CsAcTeSe (R3m), -0.5% uniaxial strain along [11-20]
functional: DFT (PBEsol)
remark: without LO-TO splitting
ω$_{max}$(Γ): 131 cm⁻¹

TiV$_{3}$ (P4/mmm)
functional: MACE-MPA-0 (machine-learned potential)
remark: without LO-TO splitting
ω$_{max}$(Γ): 193 cm⁻¹

β-silver cadmium iodide (I$\bar{4}$2m), -1.2% biaxial strain parallel to (100)
functional: DFT (PBEsol)
remark: without LO-TO splitting
ω$_{max}$(Γ): 146 cm⁻¹

PbSb2O6 (C2/m)
functional: HSE06 hybrid DFT
remark: without LO-TO splitting
ω$_{max}$(Γ): 779 cm⁻¹

elpasolite Cl$_{6}$Cs$_{2}$LiLu
functional: DFT (PBEsol)
remark: without LO-TO splitting
ω$_{max}$(Γ): 283 cm⁻¹

Pt2Au3 (R-3m), +1% biaxial strain in the (0001) plane
functional: EAM (force field)
remark: without LO-TO splitting
ω$_{max}$(Γ): 156 cm⁻¹

KAuO$_{2}$ (potassium aurate) (Cmcm), -0.75% biaxial strain parallel to (001)
functional: DFT (PBEsol)
remark: without LO-TO splitting
ω$_{max}$(Γ): 607 cm⁻¹

O$_{4}$WY (Cmmm), (001) biaxial strain, ε$_{∥}$ = -3%, ε$_{⊥}$ = 0
functional: PET-OMAD-S (machine-learned potential)
remark: without LO-TO splitting
ω$_{max}$(Γ): 847 cm⁻¹

Bi$_{2}$Ga$_{7}$P$_{3}$Sb$_{2}$ (R3m)
functional: PET-OMat-S (machine-learned potential)
remark: without LO-TO splitting
ω$_{max}$(Γ): 334 cm⁻¹

CoFeRhSi (F$\bar{4}$3m)
functional: HSE06 hybrid DFT
remark: without LO-TO splitting
ω$_{max}$(Γ): 288 cm⁻¹

C$_{4}$NbW$_{3}$ (Amm2)
functional: PET-MAD-S 1.6 (machine-learned potential)
remark: without LO-TO splitting
ω$_{max}$(Γ): 695 cm⁻¹

Au$_{3}$Pd (I4/mmm)
functional: EAM (force field)
remark: without LO-TO splitting
ω$_{max}$(Γ): 146 cm⁻¹